HfV2MoO6 (space group R3) by HSE06 hybrid DFT (remark: doubtful) -> theoretical band gap 1.05 eV
Fe9Co2Pt (space group P4/mmm) by optB88-vdW -> density of states within about 0.4 eV of the Fermi level 0.716 states/eV per atom, spin polarisation near the Fermi level -31.56 %, largest spin moment on one atom 2.714 μB
BaCaIr2O8 (space group C2) by DFT (PBEsol) (remark: doubtful: the cell and its end members may not have kept one structure) -> energy of mixing from BaIrO4 and CaIrO4 in the C2/c structure 11.05 meV/atom
Mn3Sn2, (10-11)-cut slab, thickness ~9 Å, Si replacing the outermost Sn atoms by DFT (PBEsol) (remark: doubtful) -> magnetic moment 0.17 μB/atom
MgYNiCu (space group F-43m) by HSE06 hybrid DFT (remark: doubtful: it includes the strain energy of another functional's geometry) -> formation energy -0.21 eV/atom
Au (space group Im-3m), (311) surface, 9.3 Å film by r2SCAN meta-GGA -> mean distance to the nearest neighbour 2.757 Å, distance between the film's outermost nuclei 7.431 Å, shortest distance between two atoms 2.732 Å
MgScIr2Ga2 (space group P-3m1) by PET-OMat-S (machine-learned potential) -> bulk modulus 119 GPa
LiBaOH (space group P4/nmm), neutral H vacancy, 32-atom supercell, referenced to the pure elements by MACE-MPA-0 (machine-learned potential) -> formation energy 1.16 eV
CsRbFeH4 (space group I-4m2) by DFT-LDA -> magnetic moment 0.29 μB/atom
Cr2Pt6B, (111)-cut slab, approximately 14 Å thick, indexed in the ordered unit cell, with V on the outermost Cr sites by HSE12 -> density of states within about 0.2 eV of the Fermi level 0.255 states/eV per atom, spin polarisation near the Fermi level -3.26 %, largest spin moment on one atom 3.639 μB
SrHOI (space group P63mc), neutral O interstitial, 32-atom cell, from the pure elements by DFT (PBEsol) -> formation energy 0.15 eV
chalcopyrite MgSiAs2 (space group I-42d), Pt substituting for Si, 1 in 16 by PBEsol+SOC (remark: doubtful: the moment doesn't fit the electron count, so bands are partly filled on this k-mesh) -> net spin moment of the cell 1.38 μB, largest spin moment on one atom 0.286 μB, largest orbital moment on one atom, in size 0.028 μB
Y2NiF8(110) slab (space group C2/m), 16.5 Å thick film by r2SCAN meta-GGA -> largest spin moment on one atom 1.753 μB
stannite-type Cu2HgSnTe4, substitutional Rh impurity at the Sn site, 1 out of 4 by r2SCAN+D3(BJ)-ATM -> theoretical gap between filled and empty levels 0.000 eV
In2S3 (space group Pbam), sheet, 2 layers by rVV10 -> electron effective mass 0.25 m_e
Hf3ZrC2N2 (space group R3m), neutral Hf vacancy (site 3 of 3), 32-atom supercell, referenced to the pure elements by r2SCAN meta-GGA -> formation energy 5.35 eV
Sr3Ga2As4 (space group C2/c), substitutional La impurity at the Sr site (6-fold site), 1 out of 12 by r2SCAN meta-GGA -> lattice constant a 13.51 Å, lattice constant b 10.55 Å, lattice constant c 6.835 Å, mean distance from the doped site to its 6 nearest neighbours 3.084 Å, change in volume per atom -0.077 %
FePtNi2 (space group Pm) by r2SCAN+rVV10 (remark: doubtful: it includes the strain energy of another functional's geometry) -> formation energy -0.19 eV/atom
SnSi7Ge8 (space group C2), P substituting for Ge (site 2 of 4), 1 in 24 by GFN1-xTB (tight binding) -> theoretical widest gap near the Fermi level 0.313 eV, theoretical gap between filled and empty levels 0.000 eV
NaTaOCl4 (space group C2/m), nanosheet, 1-layer by r2SCAN+D3(BJ) -> theoretical band gap 3.32 eV
Zr2TeSe (space group Pmc2_1) by HSE06 hybrid DFT -> formation energy -1.20 eV/atom
Ti4C2SnPb (space group P2/m) by SCAN -> density of states within about 0.4 eV of the Fermi level 0.593 states/eV per atom
NiAg7Au4In4 (space group P-43m) by DFT (PBEsol) -> formation energy -0.06 eV/atom
HfTi4C2N3 (space group C2/m), (001) surface, 19.3 Å film by HSE06 hybrid DFT -> density of states within about 0.2 eV of the Fermi level 0.249 states/eV per atom
Nb2Ir2In (space group P4/mbm) by r2SCAN+D3(BJ)-ATM -> density of states within about 0.2 eV of the Fermi level 0.492 states/eV per atom
Y2InSn2(100) slab (space group P4/mbm), 3.9 Å thick film by HSE06 hybrid DFT (remark: doubtful: it includes the strain energy of another functional's geometry) -> surface energy 0.96 J/m2
NaAg2BiBr6 (space group R3), neutral O in an interstitial position, 30 atoms per supercell by SOGGA11-X -> theoretical widest gap near the Fermi level 5.120 eV, theoretical gap between filled and empty levels 5.120 eV
Sc10SbAs7Se2 (space group Pm) by PET-OMAD-S (machine-learned potential) -> shear modulus (Hill average) 52.13 GPa, Young's modulus (Hill average) 129.7 GPa, highest zone-centre vibration of the computed cell 306.3 cm⁻¹, energy of mixing from Sc5Sb4Se and Sc5As4Se in the I4/m structure 12.13 meV/atom, Poisson's ratio (Hill average) 0.244, longitudinal speed of sound in a polycrystal 5.475 km/s
cubic Laves phase TaCo2, substitutional Ti impurity at the Co site, dopant: Ti, 25% by r2SCAN meta-GGA -> density of states within about 0.4 eV of the Fermi level 0.974 states/eV per atom, spin polarisation near the Fermi level -4.43 %, net spin moment of the cell 1.251 μB, largest spin moment on one atom 0.261 μB
RaMn2Bi2 (space group I4/mmm), neutral Ra vacancy, 25-atom cell, from the pure elements by DFT (PBEsol) -> formation energy 2.85 eV
TiNbCN (space group I4_1md) by SevenNet-0 (machine-learned potential) -> formation energy -1.10 eV/atom
Ba3Fe2AlO9 (space group P-3m1), substitutional Ca impurity at the Ba site (site 2 of 2), 1 out of 9 by HSE06 hybrid DFT -> density of states within about 0.4 eV of the Fermi level 0.126 states/eV per atom, spin polarisation near the Fermi level 33.47 %, net spin moment of the cell 21 μB, largest spin moment on one atom 3.963 μB